Calculated properties

According to r²SCAN shifted to the HSE06 gap, Rb$_2$S$_2$O$_3$·H$_2$O in C2/m, no. 12 has a refractive index for 589 nm light polarised parallel to the b-axis of 1.63, a refractive index at 589 nm for light polarized at 3° to a of 1.67 and a refractive index at 589 nm for light polarized nearly perpendicular to the ab plane of 1.76.
At the r²SCAN shifted to the HSE06 gap level, ZnSb$_2$O$_6$ (zinc antimonate) in P$\bar{3}$1m, no. 162 shows a refractive index for 589 nm light polarised normal to the c axis of 2.00 and a refractive index for 589 nm light polarised parallel to the c-axis of 1.93.
At the r²SCAN shifted to the HSE06 gap level, Ba2IF3 in P-3m1 shows a refractive index for 589 nm light polarised normal to the c axis of 1.79 and a refractive index for 589 nm light polarised parallel to the c-axis of 1.81.
At the r²SCAN+U+rVV10 shifted to the HSE06 gap level, NiGa$_2$Cl$_8$ in C2/c, no. 15 shows a RI (589 nm, ⊥ bc plane) of 1.78, a refractive index for 589 nm light polarised parallel to the b-axis of 1.81 and a refractive index for 589 nm light polarised parallel to the c-axis of 1.83.
At the r²SCAN+U+rVV10 shifted to the HSE06 gap level, Cs$_2$TiBr$_4$ in I4/mmm, no. 139 shows a refractive index for 589 nm light polarised normal to the c axis of 1.80 and a refractive index for 589 nm light polarised parallel to the c-axis of 1.81.
According to r²SCAN+rVV10 shifted to the HSE06 gap, KAuAsS$_3$ in C2/m, no. 12 has a refractive index at 589 nm for light polarized at 13° to a of 2.56, a n (λ = 589 nm, E at 14° to c) of 2.68 and a refractive index for 589 nm light polarised parallel to the b-axis of 2.77.
According to r²SCAN+U+rVV10 shifted to the HSE06 gap, Cs2MnCl4F2 in I4/mmm has a refractive index for 589 nm light polarised normal to the c axis of 2.11 and a refractive index for 589 nm light polarised parallel to the c-axis of 1.70.
According to r²SCAN shifted to the HSE06 gap, NaLa2TaO6 in P21/c has a n (λ = 589 nm, E at 15° to c) of 2.00, a refractive index for 589 nm light polarised parallel to the b-axis of 2.04 and a refractive index at 589 nm for light polarized at 20° to a of 2.05.
At the r²SCAN shifted to the HSE06 gap with spin–orbit coupling level, Tl$_3$SbS$_3$ in R3m, no. 160 shows a refractive index for 589 nm light polarised normal to the c axis of 3.76 and a refractive index for 589 nm light polarised parallel to the c-axis of 3.58.
At the r²SCAN shifted to the HSE06 gap level, Ba$_3$Ge$_6$O$_9$N$_4$ in P3, no. 143 shows a refractive index for 589 nm light polarised normal to the c axis of 1.85 and a refractive index for 589 nm light polarised parallel to the c-axis of 1.86.
According to r²SCAN shifted to the HSE06 gap, YBiO$_2$S in P3m1, no. 156 has a refractive index for 589 nm light polarised normal to the c axis of 2.66 and a refractive index for 589 nm light polarised parallel to the c-axis of 2.73.
According to r²SCAN+rVV10 shifted to the HSE06 gap, AgCu$_3$In$_4$Te$_8$ in P1, no. 1 has a principal refractive index at 589 nm (25° from b) of 3.92, a n (λ = 589 nm, E at 26° to c) of 3.97 and a refractive index at 589 nm for light polarized at 7° to a of 3.98.